Computed values

Q: What does r2SCAN+U give for Al2BCoO6 (Pnma)?
A: The net magnetization is 0.0 μB/atom.

Q: What does r2SCAN give for Ba5CaGa2N6 (P1)?
A: The net magnetization is 0.0 μB/atom.

Q: What does r2SCAN+rVV10 give for AlCdSbSe (Pmn21)?
A: The net magnetization is 0.0 μB/atom.

Q: What does r2SCAN+rVV10 give for BiSb3Te6 (P21/m)?
A: The net magnetization is 0.0 μB/atom.

Q: What does r2SCAN give for BCRe8 (P-6m2)?
A: The net magnetization is 0.0 μB/atom.

Q: What does r2SCAN give for ErF4Na (P3) (remark: 4f moments left out)?
A: The net magnetization is 0.0 μB/atom.

Task: estimate the HSE06 result for PdPtTeSe (P42212).
Answer: net magnetization 0.0 μB/atom

Task: estimate the r2SCAN result for IrSi3As3 (Pmn21).
Answer: net magnetization 0.0 μB/atom